Computed values

compound, symmetry, case, theory, result
WTi4C4N, R-3m, "(10-110) surface, slab: large", "learned potential, on a structure that it relaxed and DFT didn't", "ΔE_H* (MLFF energy and relaxation, not DFT-relaxed) -0.10 eV"
Be3Pd2Ir, P4/mmm, (001) surface, "learned potential, on a structure that it relaxed and DFT didn't", "ΔE_H* (MLFF energy and relaxation, not DFT-relaxed) -0.24 eV; CO adsorption energy from a machine learning potential (structure relaxed with that potential, not DFT) -1.22 eV; H adsorption energy minus CO adsorption energy from a machine-learned potential (geometry optimised with that potential, not DFT) 0.98 eV"
Ru2CoMn3As3, Amm2, "(102) surface, slab: large", "learned potential, on a structure that it relaxed and DFT didn't", "ΔE_H* (MLFF energy and relaxation, not DFT-relaxed) -0.65 eV; CO adsorption energy from a machine learning potential (structure relaxed with that potential, not DFT) -1.74 eV; H adsorption energy minus CO adsorption energy from a machine-learned potential (geometry optimised with that potential, not DFT) 1.09 eV"
Cu4Pd3Mn, Immm, (001) surface, "learned potential, on a structure that it relaxed and DFT didn't", "ΔE_H* (MLFF energy and relaxation, not DFT-relaxed) -0.45 eV"
Pd3Sr2Sb3, Immm, (001) surface, "learned potential, on a structure that it relaxed and DFT didn't", "ΔE_H* (MLFF energy and relaxation, not DFT-relaxed) 0.378 eV; CO adsorption energy from a machine learning potential (structure relaxed with that potential, not DFT) -0.31 eV; H adsorption energy minus CO adsorption energy from a machine-learned potential (geometry optimised with that potential, not DFT) 0.69 eV"
Ni3Ca2Si2, Pmma, (001) surface, "learned potential, on a structure that it relaxed and DFT didn't", "ΔE_H* (MLFF energy and relaxation, not DFT-relaxed) -0.74 eV"
Ga2Ni9Fe, P4/mmm, "(113) surface, slab: large", "learned potential, on a structure that it relaxed and DFT didn't", "ΔE_H* (MLFF energy and relaxation, not DFT-relaxed) -0.77 eV; CO adsorption energy from a machine learning potential (structure relaxed with that potential, not DFT) -1.703 eV; H adsorption energy minus CO adsorption energy from a machine-learned potential (geometry optimised with that potential, not DFT) 0.94 eV"
RuTa8, I4/mmm, "(301) surface, slab: large", "learned potential, on a structure that it relaxed and DFT didn't", "ΔE_H* (MLFF energy and relaxation, not DFT-relaxed) -1.07 eV; ΔE_N* (MLFF energy and relaxation, not DFT-relaxed) -3.20 eV; ΔΔE_ads(H − N) with both relaxation and energies from a machine-learning interatomic potential and no DFT relaxation 2.131 eV"
Heusler GaTiNi2, Fm-3m, (110) surface, "learned potential, on a structure that it relaxed and DFT didn't", "ΔE_H* (MLFF energy and relaxation, not DFT-relaxed) -0.85 eV; ΔE_N* (MLFF energy and relaxation, not DFT-relaxed) -1.80 eV; ΔΔE_ads(H − N) with both relaxation and energies from a machine-learning interatomic potential and no DFT relaxation 0.95 eV"